Computed values

ZrRh2Li (space group P4/mmm) / r2SCAN meta-GGA (remark: without LO-TO splitting) / highest zone-center phonon frequency 446 cm-1
Cs5CuO2Te (space group P4/mmm) / DFT (PBEsol) / volume 36.2 Å³/atom
AuPt (space group P-6m2) / PET-OMat-S (machine-learned potential) / lowest optical phonon at the zone centre (negative if imaginary) 107.1 cm⁻¹
ScPtNiSn (space group F-43m) / DFT (PBEsol) / elastic constant C44 65.14 GPa / Drude plasma energy (mean over directions) 4.506 eV / resistivity times mean free path, ρλ (mean over directions) 11.72 10⁻¹⁶ Ω m² / Poisson's ratio (Hill average) 0.411
Zr2CrFe3 (space group R-3m) / DFT (PBEsol) (remark: not the ground state) / formation energy -0.23 eV/atom
TaRu2Cu (space group I-4m2) / MACE-MPA-0 (machine-learned potential) / elastic constant C44 96.99 GPa / Poisson's ratio (Hill average) 0.361 / longitudinal speed of sound in a polycrystal 4.995 km/s / transverse speed of sound in a polycrystal 2.329 km/s / elastic Debye temperature 321.3 K
Cs2KNaOI2 (space group Immm), (001) plane strained biaxially by -1.2% / HSE06 hybrid DFT / theoretical band gap 2.82 eV
Mg2CdZnO4 (space group P-4m2), (001) plane strained biaxially by +1% / r2SCAN meta-GGA / strain normal to the (001) plane -1.583 %